With PET-OMat-S (machine-learned potential), we obtain for NbZnCd2 (P4/mmm) a bulk modulus of 98 GPa.

With DFT-r2SCAN, we obtain for ordered Cs0.5Rb0.5CdSb (P4mm) a bulk modulus of 19 GPa.

With DFT-HSE06, we obtain for Mg2RuAg (P4/mmm) a bulk modulus of 101 GPa.

Calculations on TiHfO (P2/m) (1/1 superlattice) with SevenNet-0 (machine-learned potential) yield a bulk modulus of 224 GPa.